Calculated properties

- NiAs-type AuSn: vdW-DF density of states within about 0.2 eV of the Fermi energy 0.379 states/eV per atom, mean Fermi velocity ⟨vF⟩ 10.75 10⁵ m/s